BaF<sub>2</sub>(111) covered by Be(0001) by r2SCAN+rVV10 -> interfacial separation 2.16 Å
Sc<sub>2</sub>Si<sub>2</sub>O<sub>7</sub>(111) covered by Cd(0001) by r2SCAN+rVV10 -> interfacial separation 2.58 Å
CaF<sub>2</sub>(110) covered by Fe(110) by r2SCAN+rVV10 -> interfacial separation 2.35 Å
BaWO<sub>4</sub>(001) covered by Ru(0001) by r2SCAN+rVV10 -> interfacial separation 1.67 Å
Ru(0001) on HfO2(−111) (baddeleyite structure) by r2SCAN+rVV10 -> interfacial separation 1.89 Å
Sr-terminated SrHfO<sub>3</sub>(101) covered by Mo(110) by r2SCAN+rVV10 -> interfacial separation 2.44 Å
YOF(0001) covered by Pt(001) by r2SCAN+rVV10 -> interfacial separation 2.49 Å
baddeleyite-type HfO<sub>2</sub>(−111) covered by Ir(001) by r2SCAN+rVV10 -> interfacial separation 1.57 Å